GGA-PBEsol run on Ti3Au2Ga (P4/mmm) finished: heat of formation = -0.46 eV atom⁻¹
TM run on SrY₂Al₉ (R-3m) finished: heat of formation = -0.34 eV atom⁻¹
WC run on PtCo3 (Pm-3m) finished: heat of formation = -0.03 eV atom⁻¹
HSE run on W₄MoC₄ (I4/m) finished: heat of formation = 0.15 eV atom⁻¹